We ran r2SCAN+U on strontium molybdate(IV) [P-1, #2] and found that its net spin moment is 0.00 μB/atom. When Ag2Zn5Ga4 [C2/m] is calculated with r²SCAN, the theoretical energy gap is 0.00 eV. When CGaMnMo [P6_3mc, #186] is calculated with r²SCAN, the N_4d(EF) of Mo in states/(eV·Mo atom) is 0.66, the N_3d(EF) of Mn in states/(eV·Mn atom) is 0.84, the N_4s(EF) of Ga in states/(eV·Ga atom) is 0.033, the N_4p(EF) of Ga in states/(eV·Ga atom) is 0.10 and the N_2p(EF) of C in states/(eV·C atom) is 0.069. We ran r²SCAN on In3La2Zn2 [Cmcm, #63] and found that its ε2^inter(0.5 eV) is 36, its ε2^inter(0.75 eV) is 29, its ε2^inter(1 eV) is 40, its ε2^inter(1.25 eV) is 32, its ε2^inter(1.5 eV) is 31 and its ε2^inter(2 eV) is 26. We ran r2SCAN+SOC on C9H16B9CoP2 [P-1, #2] and found that its magnitude of the valence-band spin splitting is 0.00 meV, its valence-band spin-splitting coefficient α is 0.00 eV Å, its energy separation of the spin-split conduction bands is 0.00 meV and its linear spin-splitting coefficient of the conduction band is 0.00 eV Å. We ran r²SCAN on MgZr2Rh4Zn [R-3m] and found that its average interband contribution to Im(ε) in the 800–2500 nm range is 50. When SrLa7Cu3ZnO16 [P1] is calculated with r²SCAN, the C11 is 166 GPa, the C12 is 91.6 GPa, the C13 is 95.5 GPa, the C22 is 232 GPa, the C23 is 105 GPa and the C33 is 234 GPa. We ran r2SCAN+rVV10 shifted to the HSE06 gap on Ag2SiTe4Zn [I-42m, #121] and found that its theoretical absorption onset energy minus bandgap is 0.05 eV, its E_onset (direct absorption, α = 10/μm) is 1.79 eV, its α at 589 nm (direct transitions only) is 9.9 per μm and its maximum theoretical PV efficiency for a 0.5-micrometer-thick absorber (direct absorption only) is 28.5 %. We ran r2SCAN+U on HLiMnO7P2 [P-1, #2] and found that its theoretical smallest direct gap is 4.40 eV. We ran r²SCAN on Co5Hf6 [Immm, #71] and found that its Hf–Co nearest-neighbor distance is 2.69 Å. When Ca2P3Pt7V [I-4m2, #119] is calculated with r²SCAN, the net spin moment is 0.00 μB/atom. When Gd5O12Y3 [I2_12_12_1, #24] is calculated with HSE, the theoretical energy gap is 5.30 eV. When C16H22N10O10 [P-1, #2] is calculated with r2SCAN+rVV10, the C–H nearest-neighbor distance is 1.08 Å, the O–N nearest-neighbor distance is 1.22 Å, the shortest N–N distance is 1.35 Å and the C–N nearest-neighbor distance is 1.36 Å. When Tl2CdBr2Cl2 [Ama2] is calculated with r2SCAN+rVV10, the electron density-of-states effective mass is 1.1 m_0, the effective density of states for electrons at T = 300 K is 2.9e+19 cm⁻³, the ΔE to next CB is 0.01 eV, the valence-band hole effective mass is 0.95 m_0, the mh* (DOS) is 0.91 m_0 and the effective valence band density of states (300 K) is 2.2e+19 cm⁻³. We ran r²SCAN on Ag2MgZn [Imm2, #44] and found that its average Bader charge of Mg is 1.57 e, its average Bader charge of Ag is -0.73 e and its average Bader charge of Zn is -0.11 e. When BaIn4 [I4/mmm] is calculated with r²SCAN, the ε2^inter(0.5 eV) is 47, the ε2^inter(0.75 eV) is 28, the ε2^inter(1 eV) is 25, the ε2^inter(1.25 eV) is 28, the ε2^inter(1.5 eV) is 28 and the ε2^inter(2 eV) is 26. When AuCuZn [I4mm, #107] is calculated with r²SCAN, the ε1 at 633 nm is -17 and the Im(ε) at 633 nm is 5.7. We ran r2SCAN+U shifted to the HSE06 gap on TiTaO4 [Cmm2] and found that its static index of refraction (electronic only) is 2.32, its ε_inf is 5.38, its RI at 589 nm is 2.09, its Δn (long-wavelength limit) is 0.211, its Δn at 589 nm is 0.607 and its E_onset (direct absorption, α = 1/μm) is 1.81 eV. When Al3Ga4Y2 [Cmce, #64] is calculated with r²SCAN, the ε1 at 633 nm is -8.4 and the Im(ε) at 633 nm is 32. We ran r²SCAN on Ga2NiRhSr [I-4m2, #119] and found that its density of states at the Fermi energy is 0.32 per eV per atom. We ran r²SCAN on CuPd2Sr2 [C2/c, #15] and found that its ε2^inter(3 eV) is 8.2 and its ε2^inter(5 eV) is 4.8. When Cl8Na6Zn [Fm-3m, #225] is calculated with r2SCAN+SOC, the SOC-corrected r2SCAN band gap is 5.06 eV. We ran r²SCAN on Ba2CsH11Mn2 [I4/mmm, #139] and found that its wavelength of the reflectance dip is 480 nm and its reflectance at the dip is 8 %. We ran r2SCAN+U on CrO6V2 [P-1, #2] and found that its bulk modulus divided by modulus of rigidity is 1.92, its longitudinal sound velocity is 6.20 km/s, its shear-wave speed cs is 3.43 km/s, its average sound speed v_avg is 3.83 km/s, its Debye temperature TD is 487 K and its κ_min is 1.3 W m⁻¹ K⁻¹.